Computed values

crystal & symmetry & theory & bulk modulus B [GPa] \\
\hline
Ta2NiS4 & P-3m1 & r²SCAN+rVV10 & 75 \\
Mg5Ag4Bi & P4/mmm & r2SCAN meta-GGA & 62 \\